## the product complex of the gas-phase ligand exchange RuOF4 + AlCl3 → RuOClF3 + AlCl2F, singlet
PW6B95-D3(BJ)//ωB97X-D3(BJ) results
remark: not checked against measurements
ΔH(298 K) relative to separated reactants: -169.6 kJ mol⁻¹

## CHCO adsorbed on the Pt(111) surface
rev-vdW-DF2 results
q$_{ads}$ (Bader): -0.12 e
ΔWF on adsorption, 1.29 nm² per adsorbate: 0.04 eV
highest harmonic vibrational frequency of the adsorbate: 2983 1/cm

## θ-Al$_{2}$O$_{3}$ in C2/m, No. 12, hydrogen at an interstitial site ($\mathrm{H_{i}}$), charge 0, spin 1/2, about Cs symmetry, nucleus: O with 4 Al at 1.82 to 2.00 Å, 2.25 Å from the atom with the most spin, mean of 2 alike
HSE results
remark: this charge is never the stable one
¹⁷O A-tensor eigenvalue of smallest magnitude: -17.6 MHz
¹⁷O A-tensor eigenvalue of intermediate magnitude: -17.7 MHz
¹⁷O principal hyperfine coupling constant (largest in magnitude): -32.5 MHz
core spin-polarisation contribution to A$_{iso}$(¹⁷O): 3.42 MHz

## non-crystalline ZrO$_{2}$, reaction Zr-O + NH3 → Zr-NH2 + H-O of one molecule with one Zr-O bond, at one 2.02 Å bond picked for a low transition state, with the attacked Zr bonded to 6 O, and the leaving O to 3 Zr at angles of 130° and 132° to the bond, in the product
r²SCAN+rVV10 results
remark: a learned potential made the glass; other bonds change too; the attacked bond doesn't fully break
Zr–O distance for the scissile bond (attacked to departing atom): 2.31 Å
distance from the molecule-derived N to the attacked Zr site: 2.31 Å
distance of the transferred hydrogen atom from the molecule's nitrogen atom: 1.98 Å
O(leaving)–H(transferred) distance: 0.98 Å

## polar orthorhombic (Pca21) HfO2 with Ti on 9.38% of the cation sites, stress-free, one quasi-random Hf29Ti3O64 cell, uniform polarization reversal with the polar and spacer layers swapping roles
GGA-PBEsol results
remark: the same calculation in r2SCAN+rVV10 missed its lab check; real films switch at far lower fields
E$_{c}$ (intrinsic, max. path slope, forward): 11.7 MV/cm
intrinsic coercive field for backward switching, from the steepest slope of the energy path: 11.7 MV/cm

## bare RuAl(110) surface, surface Ru atom (bonded to 6 Al and 4 Ru, and to F and Ta of the adsorbate; 0.1 Å above the adsorbate-free surface's top heavy atom; one of 2 alike) beside intact adsorbed TaF5, coverage 1.00 per nm²
RPBE ΔSCF on r²SCAN+rVV10 geometries results
remark: its lab check passed, but had no case like this; its calibration, in a metal, may not carry over
Fermi-referenced Ru 3d5/2 XPS binding energy calibrated to a single measured peak: 278.87 eV

## Ru (0001), bare, bis(2,4-dimethylpentadienyl)ruthenium adsorbed on a full inhibitor layer of acetylacetone (enol) (bound by Hacac → C5H7O2* + ½ H2; 2.5 per nm²), 1.57 nm² cell, gas at 10 Pa
transition-state theory on rev-vdW-DF2//r²SCAN+rVV10 results
remark: not checked against measurements; with estimated vibrations
log10 of the equilibrium fractional coverage of the molecular (non-dissociated) precursor state at 250 °C, ignoring its reactions: -8.9

## W (110), bare, reaction C4H10O3P* + H2O → BuPO3H2 + OH* at a full inhibitor layer of butylphosphonic acid (bound by BuPO3H2 → PC4H10O3* + ½ H2; 5.4 per nm²), 1.48 nm² cell
r²SCAN+rVV10 results
remark: this method missed its lab check on layers' densities and losses; other bonds change too
adsorbed-product state energy with respect to the isolated reactants: 0.43 eV
ΔE$_{r}$ for non-interacting reactants going to non-interacting products: 1.85 eV
energy of desorption of the volatile product: 1.42 eV